Calculated properties

- Ga2NiCo in Fm-3m: DFT-r2SCAN (remark: metallic, and in good metals electrons carry most of the heat) K/μ 2.22, longitudinal sound velocity vL 5.55 km/s, vt 2.94 km/s, Debye-averaged speed of sound 3.29 km/s, Debye temperature θD 429 K, minimum lattice contribution to the thermal conductivity 1.2 W m⁻¹ K⁻¹
- GaZr4P in P4/mcc: DFT-r2SCAN (remark: metallic, and in good metals electrons carry most of the heat) K/μ 1.52, longitudinal sound velocity vL 5.96 km/s, vt 3.53 km/s, Debye-averaged speed of sound 3.91 km/s, Debye temperature θD 433 K, minimum lattice contribution to the thermal conductivity 1.0 W m⁻¹ K⁻¹
- SnGa3Zn4La2 in P-4m2: DFT-r2SCAN (remark: metallic, and in good metals electrons carry most of the heat) K/μ 2.09, longitudinal sound velocity vL 4.19 km/s, vt 2.26 km/s, Debye-averaged speed of sound 2.53 km/s, Debye temperature θD 275 K, minimum lattice contribution to the thermal conductivity 0.65 W m⁻¹ K⁻¹
- orthorhombic VGdO3: r2SCAN+U K/μ 2.16, longitudinal sound velocity vL 6.53 km/s, vt 3.49 km/s, Debye-averaged speed of sound 3.90 km/s, Debye temperature θD 514 K, minimum lattice contribution to the thermal conductivity 1.5 W m⁻¹ K⁻¹